1. SiC (space group F-43m), recoiling C atom, bonded to 4 Si, 184-atom cell at 0 K, kicked about 3° off [111], 68° from pointing at a bonded neighbour, on a line that passes 1.6 Å from the Si atom 3.2 Å ahead, one trajectory after a recoil of 20.6 eV: r2SCAN molecular dynamics potential energy relative to the perfect crystal at 2.47 fs 1.63 eV, potential energy relative to the perfect crystal at 3.72 fs 3.00 eV, potential energy relative to the perfect crystal at 5 fs 4.49 eV, potential energy relative to the perfect crystal at 7.71 fs 7.94 eV, potential energy relative to the perfect crystal at 10.72 fs 11.98 eV, potential energy relative to the perfect crystal at 16.45 fs 15.22 eV
2. AlN (space group P6<sub>3</sub>mc, No. 186), knocked-on aluminum atom, wurtzite, coordinated by 4 N, 192-atom supercell at 0 K, recoil direction about 3° from [11-20] and 33° from the direction to a bonded neighbor, impact parameter 0.2 Å with the Al atom 3.1 Å ahead, single trajectory at a recoil energy of 61.6 eV: r2SCAN molecular dynamics potential energy relative to the perfect crystal at 35.64 fs 39.74 eV, potential energy relative to the perfect crystal at 53.53 fs 43.17 eV, potential energy relative to the perfect crystal at 80.51 fs 42.45 eV, potential energy relative to the perfect crystal at 120.18 fs 32.41 eV, potential energy relative to the perfect crystal at 179.93 fs 29.78 eV, potential energy relative to the perfect crystal at 269.91 fs 23.18 eV